{"formula": "YScPtPd", "sg": "F-43m", "xc": "vdW-DF2", "remark": "without LO-TO splitting", "top zone-centre optical mode [cm^-1]": 185}
{"formula": "La₆SbAs₃Se₂", "sg": "C2, No. 5", "xc": "r2SCAN+SOC", "formation enthalpy [eV/atom]": -1.97}
{"formula": "zirconium tin telluride (ZrSn₂Te₆)", "sg": "P-31m, No. 162", "xc": "r2SCAN+rVV10", "remark": "doubtful: it relaxed to a cell whose proportions differ from the given one's by over 8%", "cell volume per atom [A^3/atom]": 32.3}
{"formula": "titanium nitride (Ti₃N₄)", "sg": "C2/m, No. 12", "xc": "PBEsol", "calculated lowest direct band-gap energy E_dir [eV]": 0.370}